{"formula": "initially bare Cu(110), then modified (added N: 5.6 per nm²)", "case": "recoil ejection of N from the surface, kick along the outward normal to the N atom, which has 4 N-Cu bonds to the surface and is outermost, 0.72 nm² cell at 0 K", "xc": "r2SCAN", "mean N–Cu anchoring bond length, pre-kick [Å]": 1.84, "QTAIM charge of the kicked N atom prior to the kick [e]": -1.08, "pre-recoil average Bader net charge of the copper atoms bonded to it [e]": 0.42}